{"compound": "triclinic CoH4K2O10Te2", "space_group": "#2", "method": "PBEsol", "remark": "doubtful", "magnetic moment [μB/atom]": 0.05}
{"compound": "Ag2Cr2SnS6", "space_group": "C2/m", "system": "C2/m order with 33% unlike pairs", "method": "HSE06", "magnetic moment [μB/atom]": 0.55}
{"compound": "Cr2OSBr2", "space_group": "Pmmn", "method": "PBE0", "magnetic moment [μB/atom]": 1.00}
{"compound": "monoclinic Co2Fe5Ni5", "space_group": "#12", "system": "shear strain of +3.38% between the [010] and [001] directions", "method": "r²SCAN+rVV10", "magnetic moment [μB/atom]": 1.79}
{"compound": "cubic Cr3IrN", "space_group": "#221", "method": "AM05", "magnetic moment [μB/atom]": 0.00}
{"compound": "tetragonal CrPt5", "space_group": "#123", "system": "+1% (001) biaxial strain", "method": "WC", "remark": "doubtful", "magnetic moment [μB/atom]": 0.10}
{"compound": "2H-Te2V", "space_group": "#194", "system": "at the lattice parameters of TaTe2", "method": "r²SCAN-L", "magnetic moment [μB/atom]": 0.34}
{"compound": "monoclinic Fe2P4RhRu", "space_group": "#6", "method": "r2SCAN", "remark": "doubtful", "magnetic moment [μB/atom]": 0.08}
{"compound": "monoclinic Fe2Ru2V3", "space_group": "#12", "system": "120° spiral magnetic order", "method": "r2SCAN", "magnetic moment [μB/atom]": 0.00}
{"compound": "cubic Np3Tl", "space_group": "#221", "method": "HSE06", "magnetic moment [μB/atom]": 3.60}
{"compound": "rhombohedral Co4Cu3Ni", "space_group": "#166", "system": "+1% (10-10) biaxial strain", "method": "PBEsol", "magnetic moment [μB/atom]": 0.86}
{"compound": "orthorhombic Ni5Pd3", "space_group": "#65", "method": "r2SCAN", "magnetic moment [μB/atom]": 0.63}
{"compound": "SrRhAg2F8", "space_group": "I-4m2", "system": "at 6 GPa", "method": "r2SCAN", "magnetic moment [μB/atom]": 0.08}
{"compound": "rhombohedral AgAl4GdGe2", "space_group": "#166", "method": "PBEsol", "magnetic moment [μB/atom]": 0.88}
{"compound": "TiNbO4", "space_group": "I-4m2", "system": "+4.5% shear strain between [100] and [001]", "method": "r2SCAN", "magnetic moment [μB/atom]": 0.13}
{"compound": "tetragonal MnPt3", "space_group": "#123", "method": "WC", "remark": "not the ground state", "magnetic moment [μB/atom]": 0.91, "experimental value": "MnPt3 (Cu3Au type, Pm-3m): saturation moment per atom = 1.03 μB (77 K)"}
{"compound": "monoclinic Br2FeI2Li", "space_group": "#5", "system": "-1.5% (001) biaxial strain", "method": "PBEsol+SOC", "magnetic moment [μB/atom]": 0.00}
{"compound": "cubic C2FeGaMn6", "space_group": "#225", "method": "vdW-DF-cx", "magnetic moment [μB/atom]": 1.43}
{"compound": "CaMnF6", "space_group": "R-3", "method": "WC", "magnetic moment [μB/atom]": 0.38}
{"compound": "cubic Co3W", "space_group": "#223", "system": "ferromagnetic", "method": "r2SCAN", "magnetic moment [μB/atom]": 0.73}
{"compound": "tetragonal AgFeGa2Rh4", "space_group": "#123", "method": "MGGAC", "magnetic moment [μB/atom]": 0.61}
{"compound": "LaNd2SnO", "space_group": "P4/mmm", "method": "LDA", "magnetic moment [μB/atom]": 1.54}
{"compound": "Sr2La2CuW2O12", "space_group": "R-3m", "method": "r2SCAN", "magnetic moment [μB/atom]": 0.05}
{"compound": "orthorhombic Ge3O8Ru", "space_group": "#71", "method": "LDA", "magnetic moment [μB/atom]": 0.12}